ZrTaV4 (F-43m) / DFT (r2SCAN) / density of states within about 0.4 eV of the Fermi energy 1.625 states/eV per atom
tetragonal Ti$_{2}$Ir$_{2}$In (P4/mbm, no. 127), In$_{\mathrm{Ti}}$[0] defect, 30-atom cell / r2SCAN+SOC / density of states within about 0.4 eV of the Fermi energy 0.553 states/eV per atom